Calculations on amorphous ZrO2 with a Ni3Pt overlayer with r²SCAN with HSE06 band edges (remark: a learned potential made the glass; doubtful) yield a hole barrier of 3.35 eV.
With r²SCAN+rVV10 with HSE06 band edges, we obtain for orthorhombic ZrGe2(010) on tetragonal ZrO2(101), lattice match 3 (remark: this method failed a lab check: a barrier's change between two metals on one substrate) an electron barrier of 1.17 eV and a hole barrier of 4.52 eV.
Calculations on a tetragonal Nb5Si3(100)/tetragonal Ta2Se(001) junction with r²SCAN+rVV10 yield a work of separation of 1.29 J/m², a shortest distance across of 2.51 Å and a contact potential of 0.636 eV.
Calculations on a bilayer with phosphorene on top of SnSe2 with r²SCAN+rVV10 with HSE06 band edges (remark: unreliable, as it has next to no gap; this method failed a lab check: barrier for holes) yield a hole barrier from the lower sheet into the upper of -0.971 eV.
With r²SCAN+rVV10, we obtain for an orthorhombic Ag3Sn(100)/orthorhombic BiTi8O7(010) junction a work of separation of 1.43 J/m², a shortest distance across of 2.93 Å and a contact potential of 1.46 eV.
Calculations on a monoclinic HfTe3(001)/cubic AlAs(110) junction with r²SCAN+rVV10 (remark: this method failed a lab check: work of separation) yield a work of separation of 0.423 J/m².
Calculations on a tetragonal Sn(110)/hexagonal Pr(0001) junction, lattice match 2 with r²SCAN+rVV10 yield a work of separation of 2.27 J/m², a shortest distance across of 3.08 Å and a contact potential of 1.22 eV.
Calculations on an orthorhombic RuB2(100)/cubic ZrO2(111) junction with r²SCAN+rVV10 (remark: this method failed a lab check: work of separation) yield a work of separation of 1.38 J/m².
Calculations on Sc(0001) on LaOCl(001) (matlockite structure) with r²SCAN+rVV10 yield a spacing of 2.07 Å.
With r²SCAN+rVV10, we obtain for a WC-type MoP(10-10)/α-ThSiO4(110) junction (remark: this method failed a lab check: work of separation) a work of separation of 0.605 J/m².
Calculations on a cubic CdS(110)/tetragonal KrF2(112) junction with r²SCAN+rVV10 yield a work of separation of 3.34 J/m², a shortest distance across of 2.12 Å and an interface dipole of -0.994 eV.
Calculations on orthorhombic Sr2PdO3(001) with a trigonal HfS2(0001) overlayer with r²SCAN+rVV10 with HSE06 band edges yield a valence offset (film less substrate) of -0.216 eV and a conduction offset (film less substrate) of -0.400 eV.
Calculations on the Ta(110)/rock salt-structured CaO(001) interface with r²SCAN+rVV10 with HSE06 band edges yield an electron barrier of 1.19 eV.
With r²SCAN with HSE06 band edges, we obtain for Ru2Si in contact with BeTe(110) (remark: this method failed a lab check: a barrier's change between two contacts on one III–V crystal; this method failed a lab check: a barrier's change between two nitrides or other such compounds on Si or Ge) an electron barrier of 1.31 eV and a hole barrier of 1.10 eV.
Calculations on the Pt(111)/olivine-structured BeAl2O4(100) interface with r²SCAN+rVV10 with HSE06 band edges yield an electron barrier of 5.95 eV.
With HSE06 + SOC, we obtain for the interface of InAs with MgSe1−xTex (x = 0.5625) (substrate: InAs(110)) a hole barrier from the first layer into the second of 0.995 eV, a calculated first layer's gap of 0.300 eV and a calculated second layer's gap of 2.85 eV.
Calculations on a bcc Na(110)/hexagonal Be(0001) junction with r²SCAN+rVV10 yield a work of separation of 1.47 J/m², a shortest distance across of 2.61 Å and a contact potential of -2.46 eV.
Calculations on intermetallic Sr2MgNi16 (R3m) with r2SCAN yield a net moment of 0.45 μB/atom.
With HSE06 + SOC, we obtain for the interface of AlxGa1−xAs (x = 0.4375) with Hg0.4375Mg0.5625S0.5625Se0.4375 (substrate: In0.6875Al0.3125P(110)) a hole barrier from the first layer into the second of 1.01 eV, a calculated first layer's gap of 1.59 eV and a calculated second layer's gap of 1.89 eV.
Calculations on cubic SrO(100) with a tetragonal LiOH(001) overlayer with r²SCAN+rVV10 with HSE06 band edges yield a valence offset (film less substrate) of -1.88 eV and a conduction offset (film less substrate) of -0.464 eV.
With r²SCAN+rVV10 with HSE06 band edges, we obtain for cubic PbTe(110) with a cubic ScAuSn(110) overlayer, lattice match 2 a valence offset (film less substrate) of 1.01 eV and a conduction offset (film less substrate) of 0.781 eV.
Calculations on a bilayer with HfS2 on top of SnSe2 with HSE06 with r²SCAN's spin-orbit shift yield a calculated lower sheet's gap of 1.45 eV and a calculated upper sheet's gap of 2.01 eV.
Calculations on an α2-Ti3Al(10-10)/hexagonal MgTe(10-10) junction with r²SCAN+rVV10 yield a shortest distance across of 2.61 Å and an interface dipole of -1.01 eV.
Calculations on GaN covered by amorphous Ca0.9B0.1O1.05 with dielectric-dependent PBE0 (remark: a learned potential made the glass) yield a calculated insulator gap of 5.20 eV.